Computed values

r2SCAN run on cubic Y2O3 [Ia-3] finished: length of lattice vector a = 10.613 Å [measured: a = 10.604 Å (cubic, X-ray diffraction)]